Simulation summary

compound; functional; result
monolayer GaTe stacked on monolayer BiOBr; HSE06 with r2SCAN's spin-orbit shift; "calculated band gap of BiOBr 3.083 eV; calculated band gap of GaTe 2.105 eV"
MgAl2Se4 on SnS; HSE06 with r2SCAN's spin-orbit shift; "calculated band gap of SnS 2.126 eV; calculated band gap of MgAl₂Se₄ 2.101 eV"